Calculated properties

rev-vdW-DF2//r²SCAN+rVV10 gives the ligand transfer F* + BCl3 → Cl* + BFCl2, which hands Cl to a top Hf atom (originally bonded to 6 F; already with 1 Cl in place of as many F) on (100) facet of HfF4 (periodic surface cell, 1.52 nm² in area) (remark: not checked against measurements) an energy of the deepest minimum found relative to the separated reactants of -0.51 eV and an energy of the separated products relative to the most strongly bound state found of 0.56 eV.
RPBE//r²SCAN+rVV10 gives the ligand transfer F* + PCl3 → Cl* + PFCl2, which hands Cl to a top Ga atom (originally bonded to 3 F and 2 O) on fluorinated β-Ga2O3(010), θ(F) = 11.6 nm⁻² (periodic surface cell, 1.37 nm² in area) (remark: not checked against measurements; the surface is metastable, as it has a lower form) an energy of the deepest minimum found relative to the separated reactants of 0.11 eV and an energy of the separated products relative to the most strongly bound state found of -0.57 eV.